[r2SCAN] ZnPdLa6 (I4/mmm, tetragonal): magnetic moment = 0.0 μB per atom
[HSE06] Ti4ZrTe8 (R-3m, rhombohedral): computed band gap = 0.0 eV
[r2SCAN] GaCu2Mg3Y3 (P-62m, hexagonal): single-crystal elastic constant C11 = 84.9 GPa, single-crystal elastic constant C12 = 38.8 GPa, single-crystal elastic constant C13 = 63.1 GPa, single-crystal elastic constant C33 = 62.9 GPa, single-crystal elastic constant C44 = 48.6 GPa
[r2SCAN] In2Rh3Nb2 (R-3m, rhombohedral): In quadrupolar coupling constant C_Q (absolute value) = 77.0 MHz, highest NQR transition frequency for In = 12.8 MHz